First-principles data

The band of the bend of OH bonded to Si (mixed with the Si-O stretch of OH bonded to Si; motion of the slab's own bonds; one mode per cell) at the reacting site before the step O-H* + Hf(NEtMe)4 → O-Hf(NEtMe)3* + HNEtMe on Q³ α-cristobalite SiO2(101) surface (4.9 SiOH nm⁻²) (supercell cross-section 1.6 nm²) was studied in r²SCAN+rVV10 (remark: not checked against measurements), where its infrared intensity per cell for polarization perpendicular to the surface equals 2.2 km/mol.